Computed values

## chalcopyrite AgGaS2 in I-42d, No. 122
r2SCAN results
thermal expansion coefficient along the a axis at 300 K: 13.5 ppm/°C
linear thermal expansion coefficient α_b at 300 K: 13.5 ppm/°C
linear thermal expansion coefficient along the c axis at 300 K: -5.1 ppm/°C
measured: linear thermal expansion coefficient 17.3 10⁻⁶/K (in the basal plane, 298 to 773 K), linear thermal expansion coefficient -16.7 10⁻⁶/K (along c, 298 to 973 K)